Computed values

crystal & space group & method & intrinsic resistivity at 300 K [uOhm cm] \\
\hline
Fe$_4$MnNb & No. 216 & DFT (PBEsol) & 21.0 \\
In$_8$IrLa$_2$ & No. 123 & PBEsol + SOC & 24.0 \\
Cu$_4$Y$_3$Ge$_4$ & No. 71 & DFT (r2SCAN) & 21.0 \\
RhLaSi$_3$ & No. 107 & DFT (r2SCAN) & 30.0 \\